Calculated properties

RPBE on rescaled PBEsol geometries predicts that adsorbed atomic C on the (110) surface of Mo (Im-3m) (unreconstructed, with the step along [1-11], on the vicinal (5 4 -1) surface with terraces 11.5 Å wide, one C per 8.1 Å of step) (remark: not checked against measurements) has an E$_{terrace}$ − E$_{step}$ (total energies at the most stable site of each kind, positive if the step is preferred) of -0.08 eV, a change in step energy per unit length on moving C from the terrace to the step of 10 meV/Å, a log10 of the step-to-terrace site occupancy ratio (most stable site of each, dilute Boltzmann estimate at 25 °C) of -1.4, a log10 of the step-to-terrace site occupancy ratio (most stable site of each, dilute Boltzmann estimate at 200 °C) of -0.9 and a log10 of the step-to-terrace site occupancy ratio (most stable site of each, dilute Boltzmann estimate at 400 °C) of -0.6.

B2GP-PLYP-D3(BJ)//ωB97X-D3(BJ) predicts that the gas-phase dissociative ionization e⁻ + GaCl3(OMe2) → GaCl3 + Me2O⁺ + 2 e⁻ (remark: not checked against measurements) has a minimum energy thermochemically required for the reaction at 0 K of 10.95 eV.